We ran r²SCAN on SiO2 (silicon dioxide) (Ama2) and found that its magnetic moment per atom is 0.0 Bohr magnetons per atom.